First-principles data

L12 LiAl3(111) surface, 9.3 Å thick film
functional: PBE
calculated band-gap energy: 0.00 eV